compound & symmetry & case & theory & remark & surface energy σ [J m-2] \\
\hline
GeSc2SeTe3 & Imm2 & (010) surface, 8.8 Å film & MACE-MPA-0 (machine-learned potential) & - & 0.26 \\
orthorhombic HfWO₄ & Cmmm & (010) face, 10.4 Å thick & PBEsol & - & 1.03 \\
tetragonal RuNi & P4/mmm & (101) face, 6.4 Å thick & PBE & - & 2.02 \\
monoclinic Al₄PAs₂Sb & Cm & (010) face, 4.1 Å thick & SevenNet-0 (machine-learned potential) & - & 0.46 \\
cuprite cuprous oxide & - & (111) face, 7.4 Å thick & PET-OMAD-S+D3(BJ) (machine-learned potential) & - & 1.29 \\
rhombohedral ScGaN₂ & R3̄m & (101̄0) face, 3.6 Å thick & LDA & doubtful: it includes the strain energy of another functional's geometry & 2.09 \\
rhombohedral NaCrSe₂ & R3̄m & (112̄0) face, 5.5 Å thick & r²SCAN & - & 0.80 \\
monoclinic KLaC₂O₆ & Cm & (010) face, 5.2 Å thick & MACE-MPA-0+D3(BJ) (machine-learned potential) & - & 0.59 \\
rhombohedral TaCo₃ & R3̄m & (0001) face, 4.1 Å thick & EAM (force field) & - & 2.03 \\
TaNb3O8 & Cmmm & (100) surface, 10.4 Å film & MACE-MPA-0 (machine-learned potential) & - & 0.95 \\
Cd2Zn3S3Te2 & R3m & (11-20) surface, 4.2 Å film & r2SCAN+D4 & doubtful: it includes the strain energy of another functional's geometry & 0.28 \\
monoclinic CoNi₂Al₃ & P2₁/m & (010) face, 6.0 Å thick & MEAM (force field) & - & 1.49 \\